First-principles data

HSE06 + transition-state theory with r²SCAN prefactors run on an O vacancy in amorphous In-Ga-Zn oxide (In:Ga:Zn = 4:1:1), 174-atom sample no. 5 (remark: a learned potential made the glass; not checked against measurements; a lower path may be missing) finished: log10 of the diffusivity's Arrhenius prefactor in cm²/s (charge +2, 100 to 400 °C) = -0.6
HSE06 + transition-state theory with r²SCAN prefactors run on interstitial H in amorphous Ga-Zn oxide (Ga:Zn = 1:5), 150-atom sample no. 5 (remark: a learned potential made the glass; the activation energy is too high, to judge by measurements) finished: log10 of the diffusivity's Arrhenius prefactor in cm²/s (charge +1, 100 to 400 °C) = -0.2
HISS + transition-state theory with r²SCAN prefactors run on V_O defect in amorphous In-Ga-Zn oxide, In/Ga/Zn = 3/2/1, 174-atom model no. 3 (remark: a learned potential made the glass; not checked against measurements; corrected for the glass's own relaxation) finished: log10 of the diffusivity's Arrhenius prefactor in cm²/s (charge +2, 100 to 400 °C) = -1.7
r²SCAN + transition-state theory run on interstitial H in amorphous Ga-Zn oxide (Ga:Zn = 5:1), 174-atom sample no. 6 (remark: a learned potential made the glass; the activation energy is too high, to judge by measurements) finished: log10 of the diffusivity's Arrhenius prefactor in cm²/s (charge +1, 100 to 400 °C) = -0.7